[DFT (PBEsol)] Mg₆S₅Se in P3m1, -1% biaxial strain in the (10-10) plane: harmonic average of the effective mass of holes over crystal directions = 0.703 m0, strain energy per atom = 1.114 meV atom⁻¹, average in-plane stress (σ_xx + σ_yy)/2 (tensile > 0) = -0.759 GPa
[DFT (PBEsol)] InGaAlP₃ in Cm, -1% uniaxial strain along [010]: harmonic average of the effective mass of holes over crystal directions = 0.246 m0, strain energy per atom = 0.810 meV atom⁻¹, σ_uniaxial (tensile > 0) = -1.157 GPa
[DFT (PBE)] ordered In₀.₅Al₀.₅GaO₃ in R3, +2% uniaxial strain along [1-100] (remark: doubtful): harmonic average of the effective mass of holes over crystal directions = 2.190 m0
[WC] ScAlO₃ (scandium orthoaluminate) in I4/mcm, at 4 GPa (remark: doubtful): harmonic average of the effective mass of holes over crystal directions = 1.084 m0
[DFT-LDA] Ge4S2SeTe in Pm: harmonic average of the effective mass of holes over crystal directions = 0.630 m0
[DFT (PBE)] ordered In₁.₅Ga₀.₅O₃ in R3, +3.38% shear strain between [0001] and [11-20] (remark: doubtful): harmonic average of the effective mass of holes over crystal directions = 1.710 m0
[rev-vdW-DF2] GeBi₂Sb₂Te₇ in P3m1, +3% biaxial strain in the (0001) plane, other dimensions held (remark: doubtful: the gap is so narrow that the bands may be inverted): harmonic average of the effective mass of holes over crystal directions = 0.113 m0
[TPSS] CaSrSn2O6 in P4/mmm (remark: doubtful): harmonic average of the effective mass of holes over crystal directions = 1.008 m0
[AM05] Mg₂Ge₂N₃Cl₃ in R3: harmonic average of the effective mass of holes over crystal directions = 1.365 m0
[DFT (PBE)] ScPb₂SbO₆ in P4/mmm, +3.6% biaxial strain in the (100) plane, other dimensions held (remark: doubtful): harmonic average of the effective mass of holes over crystal directions = 0.695 m0
[DFT (PBEsol)] chalcopyrite-type ZGP: harmonic average of the effective mass of holes over crystal directions = 0.185 m0 [experiment: hole mass = 0.5 m_e (chalcopyrite)]
[r2SCAN meta-GGA] karrooite (magnesium dititanate) in Cmcm: harmonic average of the effective mass of holes over crystal directions = 1.077 m0
[optB88-vdW] LiPN2 in I-42d, -1.5% biaxial strain in the (001) plane: harmonic average of the effective mass of holes over crystal directions = 1.396 m0, strain energy per atom = 2.243 meV atom⁻¹, average in-plane stress (σ_xx + σ_yy)/2 (tensile > 0) = -2.450 GPa
[DFT (PBE)] ordered Ta₀.₅Nb₀.₅VO₅ in Amm2, +1% biaxial strain in the (001) plane (remark: doubtful): harmonic average of the effective mass of holes over crystal directions = 2.093 m0
[DFT (PBE)] KBiTe₂ in R3̄m (remark: doubtful): harmonic average of the effective mass of holes over crystal directions = 1.146 m0
[DFT (PBEsol)] LaYIn₂O₆ in P3m1: harmonic average of the effective mass of holes over crystal directions = 4.922 m0
[DFT-LDA] Cs₃ZnBr₅ in I4/mcm, -4.5% biaxial strain in the (001) plane, other dimensions held (remark: doubtful): harmonic average of the effective mass of holes over crystal directions = 1.855 m0
[DFT (PBE)] K2TaNbO6 in P-31c: harmonic average of the effective mass of holes over crystal directions = 1.775 m0
[DFT (PBE)] calcite-type zinc(II) carbonate, +3% biaxial strain in the (10-10) plane, other dimensions held: harmonic average of the effective mass of holes over crystal directions = 1.730 m0, strain energy per atom = 11.72 meV atom⁻¹, average in-plane stress (σ_xx + σ_yy)/2 (tensile > 0) = 6.182 GPa
[PBE+D3(BJ)] LiAlI4 in I41md (remark: doubtful): harmonic average of the effective mass of holes over crystal directions = 1.694 m0
[PBE+D3(BJ)] GaZnInO₄ in R3m, at 7.5 GPa: harmonic average of the effective mass of holes over crystal directions = 1.111 m0
[DFT (PBEsol)] ordered Mg₀.₂₅Cd₀.₅Zn₀.₂₅O in Pm: harmonic average of the effective mass of holes over crystal directions = 0.358 m0
[rev-vdW-DF2] Mo3WS8 in Pmm2, +1.6% biaxial strain in the (010) plane, other dimensions held: harmonic average of the effective mass of holes over crystal directions = 0.642 m0
[DFT-LDA] ordered In₀.₅Ga₀.₅S in P3̄m1, on the lattice of InGaSe2 (remark: doubtful: the gap is so narrow that the bands may be inverted): harmonic average of the effective mass of holes over crystal directions = 0.421 m0
[r²SCAN+D3(BJ)] In₂Ge₄O₁₁ in P1̄ (remark: doubtful): harmonic average of the effective mass of holes over crystal directions = 6.522 m0
[DFT (PBE)] MgPb₂S₂Se in Imm2, +1.5% biaxial strain in the (100) plane (remark: doubtful): harmonic average of the effective mass of holes over crystal directions = 0.348 m0
[r²SCAN+SOC] RbBiO₂ in R3̄m: harmonic average of the effective mass of holes over crystal directions = 1.750 m0
[DFT (PBEsol)] Cs₂LiBiBr₆ in Fm3̄m, -0.5% uniaxial strain along [111]: harmonic average of the effective mass of holes over crystal directions = 1.422 m0, strain energy per atom = 0.079 meV atom⁻¹, σ_uniaxial (tensile > 0) = -0.124 GPa
[LAK] ordered In₀.₂Ga₀.₈N in R3m: harmonic average of the effective mass of holes over crystal directions = 0.530 m0
[DFT (PBEsol)] B₃Sb₂As in Imm2, -1.5% biaxial strain in the (001) plane: harmonic average of the effective mass of holes over crystal directions = 0.213 m0, strain energy per atom = 5.766 meV atom⁻¹, average in-plane stress (σ_xx + σ_yy)/2 (tensile > 0) = -3.802 GPa
[DFT (PBEsol)] HfZr2TiO8 in R-3m: harmonic average of the effective mass of holes over crystal directions = 0.732 m0
[r2SCAN meta-GGA] CaZrO₃ (calcium zirconium oxide) in Cm (remark: doubtful): harmonic average of the effective mass of holes over crystal directions = 3.011 m0